Simulation summary

HSE06 run on K2RbTeH (space group P4/mmm, #123), cesium-for-rubidium substitution (Cs(Rb)), 12.5% Cs substitution finished: a-axis length = 5.437 Å, unit-cell parameter c = 5.558 Å, mean dopant-site bond length (CN = 2) = 2.867 Å, relative change in mean atomic volume = 1.027 %
PBEsol run on MAX-phase GaNb2C, manganese-for-niobium substitution (Mn(Nb)), substitution level 1/16 finished: a-axis length = 3.110 Å, unit-cell parameter c = 13.36 Å, mean dopant-site bond length (CN = 3) = 2.036 Å, relative change in mean atomic volume = -1.367 %